formula & case & functional & remark & net Bader charge of the reacting O atom at the TS [e] & net Bader charge of the reacting H atom at the TS [e] & net Bader charge of the reacting Mo atom at the TS [e] & net Bader charge of the reacting F atom at the TS [e] \\
\hline
model SiOCH: methylated a-SiO$_{2}$, 2.8 Si-CH$_{3}$ nm⁻², 1.4 OH nm⁻² & reaction O-H* + MoF6 → O-MoF5* + HF, supercell area of 1.45 nm² & r2SCAN+rVV10 & one patch of a glass that a learned potential made; the slab may have a lower form & -1.38 & 0.70 & 3.17 & -0.68 \\